Simulation summary

At the DFT-PBEsol level, MgGaF5 in P-1 shows a G_VRH of 29.62 GPa, a modulus of elasticity (Hill average) of 69.88 GPa, a polycrystalline longitudinal elastic wave velocity v_l of 4.598 km s⁻¹, a transverse wave speed c_T in a polycrystalline solid of 2.873 km s⁻¹ and a θ_D from the mean sound velocity of 406.1 K. According to PBEsol+D3(BJ), C5H9NSe3S in P1 (remark: doubtful) has a harmonic mean of the directional hole effective masses of 3.314 mₑ. According to r2SCAN+D3(BJ), La3InTe6 in R3m has a cell volume per atom of 38 A^3/atom. At the DFT-PBEsol level, Ni2Ru3 in Immm shows a DOS near E_F (about ±0.2 eV) of 1.341 states/eV per atom, a G_VRH of 144.8 GPa, a modulus of elasticity (Hill average) of 373.0 GPa, a Poisson's ratio (Voigt–Reuss–Hill average) of 0.288, a polycrystalline longitudinal elastic wave velocity v_l of 6.539 km s⁻¹ and a transverse wave speed c_T in a polycrystalline solid of 3.570 km s⁻¹. At the DFT-PBEsol level, Cd3STe2 in Imm2 (-3% biaxial strain in the (001) plane) (remark: doubtful) shows a harmonic mean of the directional hole effective masses of 0.135 mₑ. According to DFT-r2SCAN, AuCuLi8 in I41/a ((001) biaxial strain, ε = -0.5%) has a DOS near E_F (about ±0.4 eV) of 0.341 states/eV per atom. According to PET-OMAD-S (machine-learned potential), In4SiO8 in C2/m has a cell volume per atom of 13 A^3/atom. At the WC level, Fe2LaMgSb2 in P-3m1 shows a computed VBM–CBM gap of 0.0 eV. According to PET-OMat-S (machine-learned potential), MnFeCo3PtNi2 in P2/m (+2.4% biaxial strain in the (001) plane) has an energy difference ΔE with respect to the unstrained lattice of 14.05 meV atom⁻¹ and a half-trace of the in-plane stress tensor (compression negative) of 7.585 GPa. According to r2SCAN+rVV10, SrPtS2O in Cmcm has a computed VBM–CBM gap of 0.4 eV. At the DD-PBE0 level, Ca2CdO3 in P-3m1 shows a computed VBM–CBM gap of 4.4 eV. According to rVV10, Zr2HfS2Se4 in P3m1 (+1.5% biaxial strain in the (0001) plane, other dimensions held) has an energy difference ΔE with respect to the unstrained lattice of 4.725 meV atom⁻¹ and a half-trace of the in-plane stress tensor (compression negative) of 2.005 GPa. At the DFT-PBEsol level, Al3As5BIn in R3m shows an elastic tensor component C44 of 33.06 GPa, a Poisson's ratio (Voigt–Reuss–Hill average) of 0.287, an empirical-model Hv of 5.475 GPa, a polycrystalline longitudinal elastic wave velocity v_l of 5.271 km s⁻¹, a transverse wave speed c_T in a polycrystalline solid of 2.881 km s⁻¹ and a θ_D from the mean sound velocity of 340.9 K. At the DFT-r2SCAN level, Cr3Hf2N6Zr in P-62m shows a ΔE_f of -0.8 eV atom⁻¹. According to DFT (LDA), BaBi4CaCd2 in Imma (remark: doubtful) has a DOS near E_F (about ±0.4 eV) of 0.341 states/eV per atom. According to PET-OMat-S (machine-learned potential), Bi5InZr3 in P6/mmm has an elastic tensor component C11 of 86.56 GPa, an elastic tensor component C12 of 39.19 GPa, an elastic tensor component C13 of 16.41 GPa, an elastic tensor component C33 of 58.84 GPa and an elastic tensor component C44 of -2.50 GPa.